Simulation summary

crystal  case  method  remark  rms EPR linewidth ΔB_rms (whole pattern, In, Ga and H hyperfine structure) [mT]  standard deviation of the complete electron paramagnetic resonance line shape from hyperfine coupling to all indium, gallium and hydrogen nuclei but the single largest contributor [mT]  spin participation ratio (as a fraction of a cell of about 170 atoms)
reduced-density amorphous InGaZnO4 (ρ = 4.75 g cm⁻³)  O vacancy with one H 4.1 Å away (charge 0; as H on metal; the missing O was bonded to 1 In and 2 Ga; the metals nearest to the vacant site are In at 1.7 Å, Ga at 2.3 Å, Zn at 2.3 Å, Zn at 3.8 Å and Ga at 3.8 Å)  HSE06 on r2SCAN geometries  not checked against measurements; a learned potential made the glass; this form is never the stable one in HSE06  576.7  5.3  0.024